DFT results

K2MnCl6 (potassium hexachloromanganate(IV)) in #225, F(Cl), 1-in-24 replacement by PBEsol => energy of substitution -1.70 eV
AuZr2B2 in #65, Hf(Zr), 1-in-12 replacement by PBEsol => energy of substitution 0.06 eV